Simulation summary

We ran GGA-PBE on LiTaO3 (C2/c) (-3% biaxial strain in the (100) plane, other dimensions held) and found that its effective mass of electrons is 1.94 m_e. When monoclinic ordered Ge₀.₂₅Si₀.₇₅O₂ (#12) (ε_biax = -2.4% in the (001) plane, all other strains zero) is calculated with HSE06@PBE, the calculated band gap is 6.73 eV.